{"formula": "moncheite (PtTe2)", "xc": "rev-vdW-DF2", "remark": "without LO-TO splitting", "highest-frequency Γ mode without LO–TO splitting [cm⁻¹]": 164}
{"formula": "face-centered cubic Pt", "xc": "revTPSS", "compression modulus [GPa]": 291, "measured": "bulk modulus 278.3 GPa (300 K)"}
{"formula": "TlCl", "sg": "Pm-3m", "case": "lattice parameters set to TlBr values", "xc": "B3PW91", "calculated bandgap [eV]": 3.31, "measured": "unstrained TlCl (CsCl structure, Pm-3m): band gap 3.25 eV (4.2 K, indirect, X6+ to R6-)"}
{"formula": "Cd4Te3Se", "sg": "P-43m", "case": "+3% biaxial strain in (111), no Poisson relaxation", "xc": "LDA", "energy difference ΔE with respect to the unstrained lattice [meV per atom]": 17.55, "average in-plane normal stress (+ tensile, − compressive) [GPa]": 2.925}
{"formula": "Al2B3N3P2", "sg": "Cm", "xc": "r²SCAN", "electron band mass [m_e]": 0.45}
{"formula": "Ba2Bi2O2Se3", "sg": "C2/m", "case": "-0.75% uniaxial strain parallel to [010]", "xc": "GGA-PBEsol", "electron band mass [m_e]": 0.34}
{"formula": "Sn3As4", "sg": "P-43m", "xc": "LDA", "compression modulus [GPa]": 46}
{"formula": "Fe3Ni2", "sg": "Fmmm", "case": "ε_biax = +1% in the (001) plane", "xc": "LDA (VWN)", "DOS within ~0.2 eV of E_F [states/eV per atom]": 1.150, "electron spin polarization in an energy window around E_F [%]": -6.85, "highest spin magnetic moment among all atomic sites [Bohr magnetons]": 2.340, "measured": "unstrained Fe0.6Ni0.4 (alloy, Fm-3m): ordered moment 2.44 μB (polycrystal, for Fe, 298 K, disordered, neutron scattering)"}